DFT-r2SCAN predicts that a B interstitial defect (B_i) in 4H-SiC (polytype 4H, total charge Q = +1, local symmetry C_3v) has a mean separation of the defect's boron atom from 3 neighbouring carbon atoms of 1.741 Å and a net spin magnetic moment of 0 Bohr magnetons.